Simulation summary

LaPdAu11 [C2/m] by r2SCAN -> elastic constant (C46) -3.3 GPa
Sn₃InLa₅ [P6₃/mcm, hexagonal] by r2SCAN -> mean Bader basin volume (La) 26.6 Å³, mean Bader basin volume (In) 31.3 Å³, mean Bader basin volume (Sn) 41.8 Å³
SmNd₂Rb₃Te₆ [C2/m, monoclinic] by r²SCAN+rVV10 -> electron mass (along b) 0.42 m_e, electron mass (along a) 0.42 m_e, electron mass (normal to the ab plane) 0.72 m_e
Pt₅Rh₂Fe₂ [Fmmm, orthorhombic] by r2SCAN -> magnetic moment 1.09 μB/atom
SnLa₃N [P6₃/mmc, hexagonal] by r²SCAN+rVV10 -> reflectance (450 nm) 38 %, reflectance (550 nm) 37 %, reflectance (633 nm) 41 %, reflectance (650 nm) 42 %
RhFeCaP₂ [I-4m2, tetragonal] by r2SCAN -> magnetic moment 0.00 μB/atom
Bi₅In₄Mg₃ [C2/m, monoclinic] by r²SCAN+rVV10 -> plasma frequency 3.59 eV, rms Fermi velocity 6.26 ×10⁵ m/s, resistivity times mean free path 26.0 ×10⁻¹⁶ Ω m², lowest plasma frequency 3.02 eV, highest plasma frequency 4.24 eV, resistivity times mean free path along best axis 19.8 ×10⁻¹⁶ Ω m²
CuCoSc [Imma, orthorhombic] by r2SCAN -> elastic constant (C44) 69.7 GPa, elastic constant (C55) 60.5 GPa, elastic constant (C66) 30.4 GPa